crystal  symmetry  system  theory  remark  result
tetragonal Mg₂ZnN₂  I4/mmm  -  r²SCAN  -  computed least direct gap 0.81 eV
monoclinic FeSiP₆  C2/m  -  r²SCAN  -  density 3.65 g/cm³; energy above competing phases 55 meV/atom; cohesive energy 3.94 eV/atom
monoclinic KInSe₂  C2/c  -  HSE06+D3  -  net magnetic moment 0.0 μB per atom
BSF  P3c1  (10-13) surface  r²SCAN+rVV10  may be polar  surface energy 0.3 J/m²
trigonal Ti₃C₂N  P3̄m1  -  r²SCAN  -  net magnetic moment 0.0 μB per atom
Ba7EuZr2Ti6O24  R3m  -  HSEsol  the magnetic order is undecided  largest atomic moment 6.82 μB; magnetisation 0.16 T; lead of parallel spins over the best other order 0.0 meV per magnetic atom
orthorhombic LiBiO₃  Pnna  -  r²SCAN  -  density 7.18 g/cm³; energy above competing phases 12 meV/atom; cohesive energy 3.81 eV/atom
tetragonal ScGa₃Al₂  P4/mmm  -  r²SCAN  -  density 5.08 g/cm³; energy above competing phases 75 meV/atom; cohesive energy 3.55 eV/atom; states at Fermi level 0.41 per eV per atom